Calculated properties

C2 Ga2 Mo3 V1 in P3m1; N12; density of states within about 0.4 eV of the Fermi level: 0.631 states/eV per atom
Ca2 In1 Ir2 Sn3 in Cm, neutral point defect V_Ca (next to 3 In, 3 Ir and 7 Sn), 32-site supercell; DFT (PBEsol); density of states within about 0.4 eV of the Fermi level: 0.443 states/eV per atom
Al3 Ga4 Sr2 Zn1 in P-4m2, neutral point defect V_Al (5-fold site), 30-site supercell; r2SCAN meta-GGA; density of states within about 0.4 eV of the Fermi level: 0.307 states/eV per atom
Cu7 Pd1 Sr8 in Pmm2, middle impurity pair; r2SCAN+SOC; density of states within about 0.4 eV of the Fermi level: 0.568 states/eV per atom